{"compound": "amorphous InGaZnO4", "system": "In atom (bonded to 5 O at 2.00 to 2.25 Å), defect-free, quenched sample 7", "method": "r2SCAN with semicore states", "remark": "such values missed their lab check, which had only other elements; a learned potential made the glass; the sign means little, as η is near 1", "quadrupole coupling constant C_Q of ¹¹⁵In [MHz]": -150}